First-principles data

EAM (force field) gives rhombohedral AlCu4Ni2 (space group #160) (under biaxial strain of -2.4% in the (0001) plane) a volume of 11.7 Å³ per atom.

PBEsol gives orthorhombic Bi4Cd4Sr3BaS2 (space group #38) (under an applied pressure of 6 GPa) a volume of 27.7 Å³ per atom.

PBEsol predicts that tetragonal VZn2Se4 (space group #82) (under biaxial strain of -1.2% in the (001) plane) has a volume of 22.9 Å³ per atom.

r2SCAN gives TcCuF6 (space group R-3) a volume of 12.1 Å³ per atom.

PET-OMAD-S (machine-learned potential) gives orthorhombic Y4Sb3Se (space group #25) a volume of 28.2 Å³ per atom.

r²SCAN+rVV10 gives monoclinic ReSnS2Se2 (space group #6) (under an applied pressure of 4 GPa) a volume of 20.0 Å³ per atom.

SevenNet-0 (machine-learned potential) gives tetragonal PbZrSr2O6 (space group #87) a volume of 14.9 Å³ per atom.

PBEsol predicts that tetragonal Zn2IrSc3 (space group #139) has a volume of 17.3 Å³ per atom.